Calculated properties

According to PBEsol ΔSCF on r²SCAN+rVV10 geometries, a surface Hf atom (bonded to 6 O, and to Cl of the adsorbate; 1.4 Å below the adsorbate-free surface's top heavy atom) beside reacted HCl (split into Cl (on Hf) and H (on O)) on amorphous HfO2 with 6.7 OH per nm² (coverage 0.84 per nm²) (remark: its lab check passed, but had no case like this; one small patch, and a learned potential made the glass; its calibration, in a metal, may not carry over; other products may be lower; less sure for a transition metal in a compound) has a Hf 4f7/2 core-level binding energy (CLBE, from the surface's pre-adsorption vacuum level, aligned to one measured peak) of 21.10 eV.